Simulation summary

InBiTe2 (#160), conduction electrons; r2SCAN + spin-orbit coupling (remark: The undoped crystal's own electrons and holes change the coefficient by 10 μV/K or more up to 10²⁰ per cm³ at 300 K, up to 10²⁰ at 600 K and up to 10²⁰ at 900 K, and the second set's often at heavier doping and lower temperature too. Those values, of which some even have their sign reversed, hang on the overlap, and on giving electrons and holes the same relaxation time. r2SCAN can close a real gap. HSE06 gives these bands no gap); thermopower at 900 K for a doping level of 1e+18 cm⁻³ 12 μV K⁻¹; thermopower at 900 K for a doping level of 1e+19 cm⁻³ 6 μV K⁻¹; thermopower at 900 K for a doping level of 1e+20 cm⁻³ -47 μV K⁻¹; thermopower at 900 K for a doping level of 1e+21 cm⁻³ -97 μV K⁻¹
AsSeS (#4), mobile holes (h⁺); HSE06 + spin-orbit coupling; thermopower at 900 K for a doping level of 1e+18 cm⁻³ 703 μV K⁻¹; thermopower at 900 K for a doping level of 1e+19 cm⁻³ 505 μV K⁻¹; thermopower at 900 K for a doping level of 1e+20 cm⁻³ 310 μV K⁻¹; thermopower at 900 K for a doping level of 1e+21 cm⁻³ 129 μV K⁻¹
GaCu2BSe4 (#82), conduction electrons; r2SCAN + spin-orbit coupling; thermopower at 900 K for a doping level of 1e+18 cm⁻³ -460 μV K⁻¹; thermopower at 900 K for a doping level of 1e+19 cm⁻³ -279 μV K⁻¹; thermopower at 900 K for a doping level of 1e+20 cm⁻³ -162 μV K⁻¹
Be17Zr2 (#166), conduction electrons; r2SCAN + spin-orbit coupling (remark: The undoped crystal's own electrons and holes change the coefficient by 10 μV/K or more up to 10²¹ per cm³ at 300 K, up to 10²¹ at 600 K and up to 10²¹ at 900 K, and the second set's often at heavier doping and lower temperature too. Those values, of which some even have their sign reversed, hang on the overlap, and on giving electrons and holes the same relaxation time); thermopower at 900 K for a doping level of 1e+18 cm⁻³ 5 μV K⁻¹; thermopower at 900 K for a doping level of 1e+19 cm⁻³ 5 μV K⁻¹; thermopower at 900 K for a doping level of 1e+20 cm⁻³ 5 μV K⁻¹; thermopower at 900 K for a doping level of 1e+21 cm⁻³ 4 μV K⁻¹
Sr4As2O (#139), conduction electrons; HSE06 + spin-orbit coupling; thermopower at 900 K for a doping level of 1e+18 cm⁻³ -502 μV K⁻¹; thermopower at 900 K for a doping level of 1e+19 cm⁻³ -307 μV K⁻¹; thermopower at 900 K for a doping level of 1e+20 cm⁻³ -137 μV K⁻¹
Sr4SeS3 (#123), conduction electrons; r2SCAN + spin-orbit coupling; thermopower at 900 K for a doping level of 1e+18 cm⁻³ -637 μV K⁻¹; thermopower at 900 K for a doping level of 1e+19 cm⁻³ -439 μV K⁻¹; thermopower at 900 K for a doping level of 1e+20 cm⁻³ -246 μV K⁻¹; thermopower at 900 K for a doping level of 1e+21 cm⁻³ -83 μV K⁻¹
Cs2TeO3 (#150), conduction electrons; r2SCAN + spin-orbit coupling; thermopower at 900 K for a doping level of 1e+18 cm⁻³ -756 μV K⁻¹; thermopower at 900 K for a doping level of 1e+19 cm⁻³ -557 μV K⁻¹; thermopower at 900 K for a doping level of 1e+20 cm⁻³ -359 μV K⁻¹; thermopower at 900 K for a doping level of 1e+21 cm⁻³ -166 μV K⁻¹
Cs3PdH5 (P4/mbm), holes; HSE06 + spin-orbit coupling; thermopower at 900 K for a doping level of 1e+18 cm⁻³ 605 μV K⁻¹; thermopower at 900 K for a doping level of 1e+19 cm⁻³ 408 μV K⁻¹; thermopower at 900 K for a doping level of 1e+20 cm⁻³ 219 μV K⁻¹; thermopower at 900 K for a doping level of 1e+21 cm⁻³ 81 μV K⁻¹
half-Heusler BiPdLa, conduction electrons; r2SCAN + spin-orbit coupling (remark: The undoped crystal's own electrons and holes change the coefficient by 10 μV/K or more up to 10¹⁹ per cm³ at 300 K, up to 10²⁰ at 600 K and up to 10²⁰ at 900 K, and the second set's often at heavier doping and lower temperature too. Those values, of which some even have their sign reversed, hang on the gap, and on giving electrons and holes the same relaxation time. HSE06 gives these bands a gap of 0.24 eV); thermopower at 900 K for a doping level of 1e+18 cm⁻³ -12 μV K⁻¹; thermopower at 900 K for a doping level of 1e+19 cm⁻³ -38 μV K⁻¹; thermopower at 900 K for a doping level of 1e+20 cm⁻³ -205 μV K⁻¹; thermopower at 900 K for a doping level of 1e+21 cm⁻³ -137 μV K⁻¹
Ba2MgBi2 (Cmc21), electrons; r2SCAN + spin-orbit coupling (remark: The undoped crystal's own electrons and holes change the coefficient by 10 μV/K or more up to 10¹⁸ per cm³ at 600 K and up to 10¹⁹ at 900 K, and the second set's often at heavier doping and lower temperature too. Those values hang on the gap, and on giving electrons and holes the same relaxation time. r2SCAN usually makes a gap too narrow. HSE06 gives these bands a gap of 0.47 eV); thermopower at 900 K for a doping level of 1e+18 cm⁻³ -142 μV K⁻¹; thermopower at 900 K for a doping level of 1e+19 cm⁻³ -312 μV K⁻¹; thermopower at 900 K for a doping level of 1e+20 cm⁻³ -176 μV K⁻¹; thermopower at 900 K for a doping level of 1e+21 cm⁻³ -69 μV K⁻¹
AlPS4 (P-42c), electrons; HSE06 + spin-orbit coupling; thermopower at 900 K for a doping level of 1e+18 cm⁻³ -683 μV K⁻¹; thermopower at 900 K for a doping level of 1e+19 cm⁻³ -485 μV K⁻¹; thermopower at 900 K for a doping level of 1e+20 cm⁻³ -290 μV K⁻¹; thermopower at 900 K for a doping level of 1e+21 cm⁻³ -120 μV K⁻¹
Ga2BaB2O7 (#63), conduction electrons; r2SCAN + spin-orbit coupling; thermopower at 900 K for a doping level of 1e+18 cm⁻³ -532 μV K⁻¹; thermopower at 900 K for a doping level of 1e+19 cm⁻³ -336 μV K⁻¹; thermopower at 900 K for a doping level of 1e+20 cm⁻³ -155 μV K⁻¹
MgAg2SiTe4 (#121), mobile holes (h⁺); r2SCAN + spin-orbit coupling (remark: The undoped crystal's own electrons and holes change the coefficient by 10 μV/K or more up to 10¹⁸ per cm³ at 900 K, and the second set's often at heavier doping and lower temperature too. Those values hang on the gap, and on giving electrons and holes the same relaxation time. r2SCAN usually makes a gap too narrow. HSE06 gives these bands a gap of 1.22 eV); thermopower at 900 K for a doping level of 1e+18 cm⁻³ 512 μV K⁻¹; thermopower at 900 K for a doping level of 1e+19 cm⁻³ 460 μV K⁻¹; thermopower at 900 K for a doping level of 1e+20 cm⁻³ 277 μV K⁻¹; thermopower at 900 K for a doping level of 1e+21 cm⁻³ 131 μV K⁻¹
TaLi6KO6 (#166), mobile holes (h⁺); HSE06 + spin-orbit coupling; thermopower at 900 K for a doping level of 1e+18 cm⁻³ 804 μV K⁻¹; thermopower at 900 K for a doping level of 1e+19 cm⁻³ 606 μV K⁻¹; thermopower at 900 K for a doping level of 1e+20 cm⁻³ 410 μV K⁻¹; thermopower at 900 K for a doping level of 1e+21 cm⁻³ 233 μV K⁻¹
La3SbO7 (#63), conduction electrons; HSE06 + spin-orbit coupling; thermopower at 900 K for a doping level of 1e+18 cm⁻³ -569 μV K⁻¹; thermopower at 900 K for a doping level of 1e+19 cm⁻³ -372 μV K⁻¹; thermopower at 900 K for a doping level of 1e+20 cm⁻³ -186 μV K⁻¹; thermopower at 900 K for a doping level of 1e+21 cm⁻³ -55 μV K⁻¹
RbMgBO3 (P213), holes; r2SCAN + spin-orbit coupling (remark: The holes are so heavy that they may hop rather than move in bands, which the calculation assumes); thermopower at 900 K for a doping level of 1e+18 cm⁻³ 829 μV K⁻¹; thermopower at 900 K for a doping level of 1e+19 cm⁻³ 631 μV K⁻¹; thermopower at 900 K for a doping level of 1e+20 cm⁻³ 432 μV K⁻¹; thermopower at 900 K for a doping level of 1e+21 cm⁻³ 230 μV K⁻¹
MgBa2P2 (#72), conduction electrons; r2SCAN + spin-orbit coupling (remark: The undoped crystal's own electrons and holes change the coefficient by 10 μV/K or more up to 10¹⁸ per cm³ at 900 K, and the second set's often at heavier doping and lower temperature too. Those values hang on the gap, and on giving electrons and holes the same relaxation time. r2SCAN usually makes a gap too narrow. HSE06 gives these bands a gap of 1.27 eV); thermopower at 900 K for a doping level of 1e+18 cm⁻³ -517 μV K⁻¹; thermopower at 900 K for a doping level of 1e+19 cm⁻³ -361 μV K⁻¹; thermopower at 900 K for a doping level of 1e+20 cm⁻³ -190 μV K⁻¹; thermopower at 900 K for a doping level of 1e+21 cm⁻³ -102 μV K⁻¹
Cd2BiAg3O6 (#12), mobile holes (h⁺); HSE06 + spin-orbit coupling; thermopower at 900 K for a doping level of 1e+18 cm⁻³ -113 μV K⁻¹; thermopower at 900 K for a doping level of 1e+19 cm⁻³ 499 μV K⁻¹; thermopower at 900 K for a doping level of 1e+20 cm⁻³ 412 μV K⁻¹; thermopower at 900 K for a doping level of 1e+21 cm⁻³ 213 μV K⁻¹
TaLaO4 (#88), conduction electrons; r2SCAN + spin-orbit coupling; thermopower at 900 K for a doping level of 1e+18 cm⁻³ -828 μV K⁻¹; thermopower at 900 K for a doping level of 1e+19 cm⁻³ -629 μV K⁻¹; thermopower at 900 K for a doping level of 1e+20 cm⁻³ -431 μV K⁻¹; thermopower at 900 K for a doping level of 1e+21 cm⁻³ -231 μV K⁻¹
AgScGe (#189), conduction electrons; r2SCAN + spin-orbit coupling (remark: The undoped crystal's own electrons and holes change the coefficient by 10 μV/K or more up to 10²¹ per cm³ at 300 K, up to 10²¹ at 600 K and up to 10²¹ at 900 K, and the second set's often at heavier doping and lower temperature too. Those values, of which some even have their sign reversed, hang on the overlap, and on giving electrons and holes the same relaxation time. r2SCAN can close a real gap. HSE06 gives these bands no gap); thermopower at 900 K for a doping level of 1e+18 cm⁻³ 12 μV K⁻¹; thermopower at 900 K for a doping level of 1e+19 cm⁻³ 11 μV K⁻¹; thermopower at 900 K for a doping level of 1e+20 cm⁻³ 7 μV K⁻¹; thermopower at 900 K for a doping level of 1e+21 cm⁻³ -23 μV K⁻¹
SnZnCu2S4 (#112), mobile holes (h⁺); HSE06 + spin-orbit coupling; thermopower at 900 K for a doping level of 1e+18 cm⁻³ 727 μV K⁻¹; thermopower at 900 K for a doping level of 1e+19 cm⁻³ 530 μV K⁻¹; thermopower at 900 K for a doping level of 1e+20 cm⁻³ 334 μV K⁻¹; thermopower at 900 K for a doping level of 1e+21 cm⁻³ 150 μV K⁻¹
palmierite-type V2Sr3O8, mobile holes (h⁺); HSE06 + spin-orbit coupling; thermopower at 900 K for a doping level of 1e+18 cm⁻³ 844 μV K⁻¹; thermopower at 900 K for a doping level of 1e+19 cm⁻³ 645 μV K⁻¹; thermopower at 900 K for a doping level of 1e+20 cm⁻³ 447 μV K⁻¹; thermopower at 900 K for a doping level of 1e+21 cm⁻³ 248 μV K⁻¹
GaInZnTeSe3 (#1), mobile holes (h⁺); HSE06 + spin-orbit coupling; thermopower at 900 K for a doping level of 1e+18 cm⁻³ 658 μV K⁻¹; thermopower at 900 K for a doping level of 1e+19 cm⁻³ 461 μV K⁻¹; thermopower at 900 K for a doping level of 1e+20 cm⁻³ 274 μV K⁻¹; thermopower at 900 K for a doping level of 1e+21 cm⁻³ 126 μV K⁻¹
Al2Ca4Si2O11 (#5), conduction electrons; HSE06 + spin-orbit coupling; thermopower at 900 K for a doping level of 1e+18 cm⁻³ -544 μV K⁻¹; thermopower at 900 K for a doping level of 1e+19 cm⁻³ -348 μV K⁻¹; thermopower at 900 K for a doping level of 1e+20 cm⁻³ -167 μV K⁻¹